Computed values

DFT (r2SCAN) run on O7S2Sr in P-1, No. 2 finished: wavenumber of the most intense infrared band = 1264 cm⁻¹, maximum IR mode intensity = 1206 km/mol, total infrared absorption intensity = 5274 km/mol, frequency of the highest polar LO mode = 1348 cm⁻¹